DFT results

Crystal & System & Method & Remark & Result \\
\hline
regular As-As bond with added O near the interface of Al2O3 on As-terminated In0.5Ga0.5As(001) & 1.2 Å deep in In0.5Ga0.5As, interface 1, top As-terminated In0.5Ga0.5As(001)/Al2O3 interface & HSE & one site in one model; the passivant doesn't stay bonded at the defect; this method missed its lab check & A_iso(75As) of the atom with the highest spin population, q = -1 162.2 MHz \\
the aqueous cleavage of the Si-N bond of Si(NH2)F2-N(SiH3)2 (a cluster model of silicon nitride) by HF2⁻ with NH4⁺ & 3 further explicit waters, etchant at 1 mol/L, its parts already together, associative path & PBE0-D3(BJ)/SMD//B3LYP-D4 & this method missed its lab check & ΔG(separated reactants → adduct Int4) at 25 °C -35.7 kJ/mol; ΔG(TS5, Si-N breaking) at 25 °C relative to separated reactants -22.6 kJ/mol; Gibbs energy ΔG of the post-reactive complex relative to the reactants at infinite separation (25 °C) -92.4 kJ/mol \\